First-principles data

| compound | symmetry | case | theory | remark | top zone-centre optical mode [cm⁻¹] |
|---|---|---|---|---|---|
| Al4P3As | Amm2 | - | PET-OMat-S (machine-learned potential) | without LO-TO splitting | 418 |
| C15 Co2Ti | #227 | - | DFT-r2SCAN | without LO-TO splitting | 383 |
| SnSi2Ge3 | #44 | - | SevenNet-0 (machine-learned potential) | without LO-TO splitting | 336 |
| Zn3SSe2 | #156 | - | DFT-PBE | without LO-TO splitting | 294 |
| GaAlAsSb | R3m | at 3 GPa | PET-MAD-S 1.6 (machine-learned potential) | without LO-TO splitting | 344 |
| GaInN2 | #115 | -0.5% biaxial strain in the (001) plane | DFT-PBEsol | without LO-TO splitting | 618 |
| ZrPbO2Se | #123 | - | MACE-MPA-0 (machine-learned potential) | without LO-TO splitting | 359 |
| Sn3Ge2SiN8 | #12 | - | PET-OMat-S (machine-learned potential) | without LO-TO splitting | 776 |
| SiGe7 | #215 | -1% biaxial strain in the (110) plane | GFN1-xTB (tight binding) | without LO-TO splitting | 320 |
| SnHf3 | #225 | - | PW91 | without LO-TO splitting | 152 |
| SnTiSe4 | #156 | +0.75% uniaxial strain along [0001] | PET-MAD-S 1.6+D3(BJ) (machine-learned potential) | without LO-TO splitting | 298 |
| titanium orthosilicate | #5 | - | MACE-MPA-0 (machine-learned potential) | without LO-TO splitting | 1099 |